Task: estimate the PBEsol ΔSCF on r²SCAN+rVV10 geometries result for an F atom (bonded to Si of the surface) of reacted NF3 (split into F2N (on Ge) and F (on Si)) on Si0.5Ge0.5(100)-(2×1), with one H on each dimer atom (coverage 0.82 per nm²) (remark: not checked against measurements; one random arrangement of the alloy; other products may be lower).
Answer: core-level F 1s binding-energy shift (relative to F bonded to N in gaseous NF3) -4.54 eV

Task: estimate the rev-vdW-DF2 result for benzene adsorbed on bare Ru(0001) (coverage 0.99 per nm², intact) (remark: the same calculation in r2SCAN+rVV10 missed its lab check).
Answer: adsorption energy (negative if bound) -2.45 eV

Q: What does LAK on r²SCAN geometries give for Si3Ge (P-4m2) with P on 2.08% of the Si sites (7.5×10²⁰ cm⁻³) (ordered alloy, periodic array of neutral dopants, site beside 4 Si, at the undoped r2SCAN lattice, site symmetry -42m, no spin-orbit coupling) (remark: the same calculation in HSE06 missed its lab check; another form is close in energy, and other methods may prefer it; the sampled k-points may miss some valleys)?
A: The Fermi level above the valence band edge is 1.273 eV, the optical effective mass of the electrons is 0.470 m_e and the unscreened plasma energy is 1.49 eV.

Task: estimate the r²SCAN result for Si-site B at the Σ11 symmetric tilt grain boundary with (113) boundary plane and [1-10] tilt axis in fluorite CoSi₂ (most stable site, one solute atom per 0.94 nm²).
Answer: shortest B-Si distance from the solute 2.06 Å, shortest B-Co distance from the solute 2.10 Å, Bader charge of the B solute -0.66 e and Voronoi volume of the B solute 10.7 Å³